First-principles data

HSE06-D3(BJ)//r²SCAN+rVV10 predicts that RuO4 adsorbed on a full inhibitor layer of butyltrihydroxysilane (bound by Si(nBu)(OH)3 + H* → SiC4H11O2* + H2O; 2.8 per nm²) on amorphous SiO2 with 4.1 OH per nm² (1.45 nm² cell) (remark: not checked against measurements; one patch of a glass that a learned potential made; the slab has a lower form) has a molecular E_ads, negative for exothermic adsorption of -0.48 eV. optB88-vdW//r²SCAN+rVV10 gives (cyclopentadienyl)tris(dimethylamido)hafnium adsorbed on a full inhibitor layer of trimethoxy(propyl)silane (bound by Si(nPr)(OMe)3 → SiC6H15O3* + ½ H2; 1.9 per nm²) on Ru(0001) (clean surface) (supercell area of 1.57 nm²) (remark: not checked against measurements) a molecular E_ads, negative for exothermic adsorption of -0.97 eV.